First-principles data

We ran r2SCAN ΔSCF on a Ga atom (with a share of the trapped electrons; neighbours O at 1.86, 1.89 and 1.90 Å; nearest metal In at 2.59 Å; 1.49 Å from the defect) at an O vacancy (charge 0; the missing O was bonded to 2 In and 1 Ga; nearest metals Ga at 1.5 Å, In at 1.8 Å, Zn at 3.2 Å, In at 3.3 Å and Zn at 3.4 Å) in amorphous In-Ga-Zn oxide (In:Ga:Zn = 5:1:6) (remark: not checked against measurements; a learned potential made the glass; includes a lasting rearrangement of the glass) and found that its Ga 2p core-level binding energy shift relative to the Ga average in the defect-free film is -0.43 eV.

We ran r2SCAN ΔSCF on the metal atom (of those within 4 Å) whose 1s level changes most at interstitial H (charge +1) in low-density non-crystalline InGaZnO4 (mass density 5.24 g/cm³) (remark: not checked against measurements; a learned potential made the glass; without the cell's charged background, about 0.2 eV higher per unit of positive charge; some sites aren't minima in HSE06) and found that its Ga 2p XPS binding-energy shift from the element's average in the defect-free film (mean over 11 Ga-occupied sites) is 0.25 eV, its Ga 2p binding energy minus its mean value in the defect-free film (minimum over 11 Ga sites) is -0.03 eV and its Ga 2p core-level shift (CLS) from the mean Ga 2p BE of the defect-free film, maximum across the 11 sites that are Ga is 0.63 eV.

When interstitial Ir in wurtzite GaN (P63mc) (charge +1, atom: Ga with 3 N at 1.88 to 2.12 Å and 1 Ir at 2.29 Å, 2.3 Å from the defect) is calculated with r2SCAN ΔSCF (remark: such values missed their lab check, which had only other elements), the Ga 2p core-level shift relative to the perfect crystal is 0.62 eV, the initial-state contribution to the Ga 2p core-level shift relative to the perfect crystal is 0.94 eV and the screening contribution to the Ga 2p binding-energy shift with respect to the pristine crystal is -0.32 eV.

When a Ga atom (with a share of the trapped electrons; neighbours O at 1.84, 1.85 and 1.92 Å; nearest metal Ga at 2.51 Å; 1.55 Å from the defect) at an O vacancy (charge 0; the missing O was bonded to 1 In and 3 Ga; nearest metals Ga at 1.4 Å, Ga at 1.5 Å, Ga at 2.4 Å, In at 2.4 Å and Ga at 3.2 Å) in amorphous In-Ga-Zn-O (In:Ga:Zn = 1:3:2) is calculated with LAK ΔSCF on r2SCAN geometries (remark: not checked against measurements; a learned potential made the glass), the Ga 2p core-level binding energy shift relative to the Ga average in the defect-free film is -0.43 eV.